Relaxed structures from a DFT study of interstitial H at the P core of the Lomer edge dislocation in GaP (F-43m)

They can include metastable forms and reference structures, such as a clean host or a free molecule. Learned potentials proposed many of the starting structures, and made any amorphous part.

The defect in the dipole's cell (Ga280HP280, charge -1), relaxed in r2SCAN:
561
Lattice="19.1433 -19.3605 -1.9294 19.1434 19.3605 1.9258 0 0 15.4207" pbc="T T T"
Ga 26.612 -0.581 -0.056
Ga 19.19 -17.294 0.002
P 17.381 -15.866 0.001
P 21.2 -15.911 0
Ga 19.656 -11.772 -0.001
Ga 23.497 -11.79 -0.002
Ga 15.901 -11.687 -0.002
Ga 12.141 -11.53 -0.003
P 21.588 -10.385 -0.002
P 25.492 -10.435 -0.003
P 10.205 -10.272 -0.001
P 14.069 -10.277 -0.001
P 17.81 -10.348 -0.001
Ga 8.299 -6.427 0.001
Ga 12.113 -6.426 0
Ga 15.856 -6.323 0.001
Ga 19.57 -6.229 0.002
Ga 23.433 -6.202 0.002
Ga 27.387 -6.054 -0.039
Ga 31.348 -6.108 0.001
P 10.205 -5.166 0
P 6.468 -5.032 0.001
P 13.943 -5.032 0
P 17.633 -4.846 -0.002
P 21.432 -4.828 -0.005
P 33.412 -4.78 -0.006
P 25.306 -4.749 -0.026
P 29.419 -4.623 -0.042
Ga 8.994 -1.192 0.001
Ga 11.411 -1.192 0.001
Ga 5.344 -0.788 0.002
Ga 15.06 -0.787 0.001
Ga 1.506 -0.709 0.004
Ga 18.895 -0.705 0.003
Ga 22.756 -0.651 0.001
Ga 35.929 -0.664 0.003
Ga 32.013 -0.595 -0.015
P 18.804 -18.645 1.926
Ga 17.589 -14.509 1.928
Ga 21.406 -14.544 1.927
P 23.412 -13.189 1.926
P 19.546 -13.138 1.927
P 15.827 -13.013 1.925
Ga 10.206 -8.983 1.928
Ga 14.059 -8.986 1.928
Ga 17.812 -9.009 1.928
Ga 21.591 -8.997 1.927
Ga 25.489 -8.992 1.918
Ga 29.349 -8.998 1.919
P 8.276 -7.717 1.928
P 12.135 -7.717 1.928
P 15.934 -7.639 1.928
P 19.673 -7.599 1.928
P 23.515 -7.608 1.927
P 27.419 -7.516 1.902
Ga 10.205 -3.885 1.927
Ga 6.581 -3.722 1.928
Ga 13.829 -3.722 1.927
Ga 17.447 -3.486 1.925
Ga 21.263 -3.45 1.921
Ga 25.206 -3.368 1.91
Ga 33.505 -3.376 1.917
Ga 29.352 -3.21 1.889
P 8.45 -2.43 1.928
P 11.958 -2.431 1.928
P 4.929 -2.128 1.928
P 15.48 -2.127 1.926
P 19.259 -2.062 1.924
P 23.115 -2.027 1.919
P 35.586 -2.033 1.923
P 27.12 -1.915 1.89
P 31.58 -1.931 1.914
Ga 7.866 1.842 1.929
Ga 12.539 1.841 1.929
Ga 3.901 2.022 1.93
Ga 16.503 2.022 1.929
Ga 20.355 2.07 1.931
Ga 24.122 2.137 1.937
Ga 34.549 2.118 1.927
Ga 27.691 2.529 1.898
Ga 30.991 2.525 1.898
P 10.202 3.001 1.928
P 6 3.342 1.928
P 14.404 3.342 1.928
P 18.346 3.451 1.929
P 22.155 3.51 1.936
P 25.752 3.747 1.924
P 32.933 3.74 1.919
P 29.344 4.08 1.914
Ga 8.269 7.44 1.927
Ga 12.141 7.436 1.927
Ga 16.06 7.563 1.928
Ga 19.898 7.588 1.929
Ga 23.652 7.675 1.926
Ga 27.413 7.831 1.924
P 10.207 8.907 1.926
P 14.067 8.915 1.928
P 17.967 8.972 1.929
P 21.743 9.013 1.927
P 25.484 9.084 1.926
Ga 23.7 13.037 1.928
Ga 16.145 13.139 1.936
Ga 19.992 13.127 1.93
P 18.129 14.527 1.926
P 21.924 14.514 1.926
P 25.494 -10.432 3.848
Ga 27.375 -6.103 3.845
Ga 31.322 -6.108 3.848
P 25.34 -4.761 3.847
P 29.349 -4.635 3.839
Ga 22.814 -0.67 3.849
Ga 26.767 -0.594 3.834
Ga 31.93 -0.588 3.846
P 24.637 0.786 3.849
P 28.223 1.273 3.848
P 30.466 1.272 3.848
Ga 25.659 5.07 3.849
Ga 33.035 5.065 3.847
Ga 29.347 5.329 3.843
P 31.276 6.546 3.849
Ga 19.181 -17.299 3.854
P 17.371 -15.872 3.853
P 21.195 -15.913 3.853
Ga 19.656 -11.772 3.854
Ga 23.499 -11.788 3.851
Ga 15.898 -11.689 3.855
Ga 12.139 -11.536 3.855
P 17.809 -10.35 3.855
P 21.588 -10.385 3.854
P 10.206 -10.274 3.855
P 14.067 -10.281 3.855
Ga 8.297 -6.425 3.855
Ga 12.114 -6.424 3.855
Ga 15.863 -6.319 3.854
Ga 19.581 -6.224 3.853
Ga 23.441 -6.2 3.852
P 10.205 -5.165 3.855
P 6.463 -5.031 3.855
P 13.947 -5.031 3.855
P 17.644 -4.845 3.853
P 21.452 -4.826 3.851
P 33.359 -4.768 3.85
Ga 8.995 -1.19 3.855
Ga 11.415 -1.191 3.855
Ga 5.333 -0.789 3.856
Ga 15.076 -0.79 3.854
Ga 1.483 -0.713 3.856
Ga 18.928 -0.712 3.853
Ga 35.886 -0.671 3.852
P 7.431 0.521 3.855
P 12.977 0.521 3.854
P 3.532 0.671 3.856
P 16.876 0.671 3.853
P 20.75 0.717 3.852
P 34.059 0.781 3.85
Ga 10.203 4.47 3.856
Ga 6.157 4.729 3.856
Ga 14.25 4.726 3.856
Ga 18.146 4.815 3.857
Ga 21.958 4.858 3.862
P 8.247 5.99 3.855
P 12.159 5.988 3.855
P 16.141 6.167 3.856
P 20.003 6.226 3.858
P 23.723 6.351 3.854
P 27.42 6.548 3.851
Ga 14.079 10.345 3.857
Ga 17.97 10.357 3.858
Ga 21.744 10.351 3.856
Ga 25.496 10.375 3.855
P 16.046 11.741 3.861
P 23.621 11.723 3.855
P 12.158 11.809 3.854
P 19.883 11.76 3.857
Ga 18.296 15.905 3.852
Ga 22.108 15.873 3.854
P 20.294 17.297 3.853
P 18.804 -18.645 5.781
Ga 17.589 -14.51 5.779
Ga 21.407 -14.543 5.779
P 23.413 -13.186 5.78
P 19.545 -13.14 5.78
P 15.827 -13.014 5.783
Ga 10.206 -8.982 5.782
Ga 14.06 -8.984 5.781
Ga 17.815 -9.006 5.781
Ga 21.594 -8.993 5.781
Ga 25.484 -9.004 5.78
Ga 29.346 -9.009 5.78
P 8.275 -7.716 5.782
P 12.136 -7.716 5.782
P 15.937 -7.637 5.781
P 19.678 -7.595 5.781
P 23.521 -7.604 5.78
P 27.414 -7.539 5.78
Ga 10.205 -3.884 5.782
Ga 6.579 -3.721 5.782
Ga 13.832 -3.721 5.782
Ga 17.454 -3.486 5.781
Ga 21.273 -3.451 5.781
Ga 25.212 -3.371 5.78
Ga 33.487 -3.373 5.78
Ga 29.342 -3.22 5.78
P 8.45 -2.43 5.782
P 11.96 -2.431 5.782
P 4.924 -2.129 5.783
P 15.485 -2.129 5.781
P 19.269 -2.064 5.781
P 23.128 -2.03 5.781
P 35.571 -2.034 5.78
P 27.138 -1.927 5.78
P 31.558 -1.932 5.78
Ga 7.863 1.84 5.782
Ga 12.545 1.839 5.782
Ga 3.896 2.019 5.783
Ga 16.514 2.018 5.781
Ga 20.375 2.06 5.781
Ga 24.163 2.107 5.781
Ga 34.535 2.109 5.779
Ga 27.696 2.548 5.78
Ga 30.996 2.548 5.78
P 10.203 2.999 5.782
P 5.997 3.341 5.782
P 14.411 3.339 5.782
P 18.359 3.444 5.781
P 22.181 3.49 5.781
P 25.755 3.753 5.78
P 32.939 3.75 5.78
P 29.347 4.096 5.78
Ga 8.268 7.441 5.781
Ga 12.138 7.437 5.781
Ga 16.058 7.563 5.783
Ga 19.896 7.591 5.783
Ga 23.655 7.674 5.782
Ga 27.416 7.827 5.781
P 10.204 8.91 5.778
P 14.065 8.915 5.784
P 17.965 8.972 5.785
P 21.744 9.012 5.782
P 25.488 9.081 5.782
Ga 23.692 13.041 5.781
Ga 19.975 13.133 5.782
Ga 16.117 13.154 5.782
P 18.103 14.531 5.781
P 21.91 14.515 5.781
Ga 19.19 -17.294 7.705
P 17.381 -15.867 7.706
P 21.201 -15.911 7.706
Ga 19.656 -11.773 7.707
Ga 23.498 -11.789 7.709
Ga 15.901 -11.687 7.709
Ga 12.141 -11.531 7.711
P 21.588 -10.386 7.706
P 25.493 -10.432 7.712
P 10.205 -10.273 7.71
P 14.069 -10.278 7.709
P 17.811 -10.349 7.708
Ga 8.296 -6.424 7.709
Ga 12.114 -6.424 7.709
Ga 15.863 -6.319 7.708
Ga 19.581 -6.224 7.708
Ga 23.441 -6.2 7.709
Ga 27.375 -6.103 7.715
Ga 31.322 -6.109 7.712
P 10.205 -5.165 7.709
P 6.463 -5.031 7.709
P 13.947 -5.031 7.709
P 17.644 -4.845 7.709
P 21.452 -4.826 7.71
P 25.34 -4.761 7.713
P 33.359 -4.768 7.71
P 29.349 -4.635 7.721
Ga 8.995 -1.19 7.709
Ga 11.415 -1.191 7.709
Ga 5.333 -0.789 7.71
Ga 15.076 -0.79 7.709
Ga 1.483 -0.713 7.71
Ga 18.928 -0.712 7.709
Ga 22.814 -0.671 7.712
Ga 35.886 -0.671 7.707
Ga 26.767 -0.594 7.726
Ga 31.93 -0.588 7.713
P 7.431 0.521 7.71
P 12.977 0.521 7.709
P 3.532 0.671 7.71
P 16.876 0.671 7.709
P 20.75 0.717 7.709
P 24.637 0.786 7.713
P 34.059 0.78 7.708
P 28.223 1.273 7.713
P 30.466 1.272 7.712
Ga 10.202 4.47 7.708
Ga 6.157 4.729 7.709
Ga 14.248 4.726 7.708
Ga 18.147 4.813 7.706
Ga 21.958 4.856 7.701
Ga 25.66 5.069 7.712
Ga 33.034 5.064 7.713
Ga 29.347 5.329 7.718
P 8.247 5.992 7.709
P 12.157 5.989 7.708
P 16.141 6.165 7.708
P 20.003 6.223 7.705
P 23.723 6.35 7.708
P 27.42 6.547 7.711
P 31.276 6.545 7.711
Ga 14.07 10.351 7.709
Ga 17.961 10.364 7.709
Ga 21.74 10.354 7.708
Ga 25.494 10.377 7.708
P 23.617 11.724 7.708
P 12.14 11.817 7.709
P 16.033 11.751 7.709
P 19.876 11.764 7.709
Ga 18.284 15.906 7.709
Ga 22.101 15.874 7.709
P 20.285 17.296 7.709
P 18.83 -18.638 9.633
Ga 17.59 -14.509 9.635
Ga 21.407 -14.544 9.635
P 23.412 -13.189 9.635
P 19.547 -13.139 9.635
P 15.828 -13.013 9.637
Ga 10.205 -8.982 9.637
Ga 14.06 -8.984 9.636
Ga 17.813 -9.008 9.635
Ga 21.591 -8.997 9.634
Ga 25.489 -8.993 9.642
Ga 29.349 -8.999 9.641
P 8.275 -7.717 9.636
P 12.135 -7.716 9.636
P 15.935 -7.638 9.635
P 19.674 -7.598 9.634
P 23.515 -7.608 9.634
Ga 10.204 -3.885 9.637
Ga 6.58 -3.722 9.636
Ga 13.829 -3.722 9.636
Ga 17.447 -3.486 9.637
Ga 21.263 -3.45 9.641
Ga 33.505 -3.376 9.643
P 8.45 -2.43 9.636
P 11.958 -2.431 9.636
P 4.929 -2.128 9.638
P 15.48 -2.127 9.637
P 19.259 -2.062 9.638
P 23.115 -2.027 9.643
P 35.586 -2.033 9.636
P 31.58 -1.931 9.645
Ga 7.866 1.842 9.636
Ga 12.539 1.841 9.635
Ga 3.902 2.022 9.636
Ga 16.502 2.022 9.633
Ga 20.356 2.069 9.631
Ga 24.122 2.136 9.626
Ga 34.549 2.118 9.631
P 10.201 3.001 9.636
P 6 3.343 9.636
P 14.403 3.342 9.635
P 18.346 3.45 9.634
P 22.155 3.509 9.627
P 25.752 3.746 9.637
P 32.933 3.739 9.641
P 29.344 4.08 9.647
Ga 8.268 7.44 9.638
Ga 12.138 7.437 9.637
Ga 16.058 7.562 9.634
Ga 19.898 7.587 9.632
Ga 23.652 7.674 9.635
Ga 27.412 7.83 9.637
P 10.204 8.909 9.641
P 14.065 8.914 9.634
P 17.966 8.97 9.633
P 21.742 9.012 9.634
P 25.484 9.083 9.635
Ga 23.692 13.04 9.635
Ga 19.975 13.133 9.636
Ga 16.117 13.154 9.637
P 18.103 14.531 9.637
P 21.91 14.515 9.636
P 27.419 -7.517 9.659
Ga 25.206 -3.368 9.651
Ga 29.352 -3.21 9.671
P 27.12 -1.916 9.671
Ga 27.692 2.528 9.663
Ga 30.991 2.525 9.662
P 24.556 0.829 11.545
Ga 19.192 -17.294 11.564
P 17.382 -15.866 11.564
P 21.202 -15.911 11.563
Ga 19.656 -11.772 11.563
Ga 23.497 -11.79 11.563
Ga 15.901 -11.686 11.564
Ga 12.141 -11.529 11.564
P 21.588 -10.385 11.563
P 25.492 -10.435 11.564
P 10.204 -10.273 11.564
P 14.069 -10.277 11.564
P 17.811 -10.348 11.564
Ga 8.299 -6.427 11.564
Ga 12.112 -6.426 11.563
Ga 15.857 -6.322 11.562
Ga 19.57 -6.229 11.56
Ga 23.433 -6.202 11.559
Ga 27.387 -6.054 11.6
Ga 31.349 -6.108 11.559
P 10.205 -5.166 11.564
P 6.468 -5.032 11.564
P 13.943 -5.032 11.564
P 17.633 -4.846 11.564
P 21.433 -4.828 11.567
P 33.413 -4.78 11.566
P 25.306 -4.749 11.587
P 29.42 -4.624 11.601
Ga 8.994 -1.192 11.563
Ga 11.411 -1.192 11.563
Ga 5.344 -0.788 11.563
Ga 15.06 -0.787 11.562
Ga 1.506 -0.709 11.562
Ga 18.895 -0.705 11.56
Ga 22.756 -0.652 11.561
Ga 35.929 -0.665 11.556
Ga 26.612 -0.582 11.617
Ga 32.013 -0.595 11.575
P 7.437 0.524 11.564
P 12.967 0.524 11.563
P 3.546 0.675 11.564
P 16.855 0.677 11.562
P 20.709 0.73 11.56
P 34.101 0.79 11.557
P 28.201 1.224 11.577
P 30.46 1.221 11.581
Ga 10.202 4.47 11.564
Ga 6.158 4.728 11.565
Ga 14.247 4.727 11.563
Ga 18.143 4.816 11.562
Ga 21.954 4.859 11.561
Ga 25.655 5.068 11.565
Ga 33.036 5.065 11.566
Ga 29.346 5.335 11.567
P 8.247 5.991 11.565
P 12.158 5.988 11.564
P 16.138 6.168 11.563
P 19.999 6.226 11.562
P 23.72 6.351 11.563
P 27.416 6.548 11.564
P 31.277 6.547 11.564
Ga 14.079 10.344 11.561
Ga 17.97 10.356 11.559
Ga 21.743 10.351 11.561
Ga 25.495 10.376 11.562
P 16.047 11.74 11.557
P 23.619 11.723 11.561
P 12.158 11.809 11.565
P 19.882 11.76 11.561
Ga 18.296 15.905 11.566
Ga 22.108 15.873 11.564
P 20.294 17.297 11.564
P 18.83 -18.638 13.495
Ga 17.59 -14.509 13.492
Ga 21.407 -14.544 13.492
P 23.412 -13.188 13.491
P 19.547 -13.138 13.492
P 15.828 -13.013 13.491
Ga 10.206 -8.981 13.492
Ga 14.06 -8.983 13.492
Ga 17.813 -9.007 13.492
Ga 21.591 -8.994 13.491
Ga 25.483 -8.998 13.491
Ga 29.357 -9.003 13.491
P 8.275 -7.716 13.493
P 12.136 -7.716 13.492
P 15.935 -7.637 13.492
P 19.674 -7.596 13.491
P 23.515 -7.605 13.491
P 27.419 -7.537 13.491
Ga 10.202 -3.887 13.492
Ga 6.592 -3.725 13.493
Ga 13.813 -3.726 13.492
Ga 17.399 -3.49 13.492
Ga 21.147 -3.455 13.491
Ga 33.754 -3.399 13.49
Ga 24.966 -3.311 13.491
Ga 29.804 -3.169 13.49
P 8.455 -2.429 13.492
P 11.95 -2.43 13.492
P 4.952 -2.125 13.493
P 15.45 -2.124 13.492
P 19.186 -2.054 13.492
P 22.935 -2.012 13.491
P 31.948 -1.971 13.49
P 35.734 -2.026 13.49
P 26.75 -1.902 13.491
H 29.149 -1.776 13.488
Ga 7.867 1.842 13.493
Ga 12.536 1.842 13.492
Ga 3.904 2.022 13.493
Ga 16.498 2.023 13.492
Ga 20.35 2.072 13.491
Ga 24.121 2.134 13.491
Ga 34.55 2.119 13.49
Ga 27.693 2.531 13.491
Ga 30.986 2.527 13.491
P 10.201 3.001 13.492
P 6.001 3.343 13.493
P 14.401 3.343 13.492
P 18.341 3.452 13.492
P 22.153 3.509 13.492
P 25.751 3.746 13.491
P 32.931 3.738 13.49
P 29.342 4.084 13.49
Ga 8.269 7.44 13.493
Ga 12.141 7.436 13.492
Ga 16.059 7.563 13.492
Ga 19.897 7.588 13.491
Ga 23.651 7.675 13.491
Ga 27.411 7.831 13.49
P 10.207 8.907 13.494
P 14.067 8.915 13.492
P 17.966 8.972 13.491
P 21.742 9.013 13.49
P 25.483 9.084 13.49
Ga 23.7 13.037 13.489
Ga 16.145 13.138 13.482
Ga 19.991 13.127 13.488
P 18.129 14.527 13.492
P 21.923 14.514 13.491
P 7.437 0.524 15.421
P 12.967 0.524 15.421
P 3.546 0.675 15.423
P 16.855 0.678 15.421
P 20.709 0.73 15.423
P 24.556 0.83 15.438
P 34.101 0.79 15.423
P 28.201 1.224 15.404
P 30.459 1.221 15.4
Ga 10.202 4.47 15.421
Ga 6.158 4.728 15.421
Ga 14.248 4.727 15.421
Ga 18.143 4.816 15.421
Ga 21.954 4.859 15.422
Ga 25.655 5.068 15.417
Ga 33.036 5.065 15.415
Ga 29.346 5.335 15.413
P 8.248 5.99 15.421
P 12.159 5.989 15.421
P 16.139 6.168 15.42
P 20 6.226 15.421
P 23.72 6.351 15.419
P 27.416 6.548 15.417
P 31.277 6.547 15.416
Ga 14.081 10.348 15.42
Ga 17.97 10.359 15.42
Ga 21.744 10.352 15.419
Ga 25.495 10.376 15.419
P 16.048 11.746 15.42
P 23.62 11.724 15.419
P 12.159 11.813 15.42
P 19.883 11.762 15.419
Ga 18.395 15.896 15.419
Ga 22.146 15.87 15.419
P 20.353 17.302 15.419
